formula; system; functional; remark; d_avg of the bonds involved in the stretching mode [Å]
α-cristobalite SiO2(101) with 4.9 single silanols per nm²; band of the O-H stretch of weakly hydrogen-bonded OH bonded to Si (one mode per cell) at the reacting site after the step O-H* + SiH3(NiPr2) → O-SiH3* + HNiPr2, 1.6 nm² cell; PBEsol; the product may have lower forms; 0.979
pristine Si(100) in the p(2×2) asymmetric-dimer structure; "band of the Si-Cl stretch of Cl bonded to Si (mixed with the motion of the slab's own bonds; one mode per cell) at the reacting site after the step SiMe3Cl → SiMe3* + Cl*, 1.2 nm² surface cell"; rev-vdW-DF2; the product may have lower forms; 2.111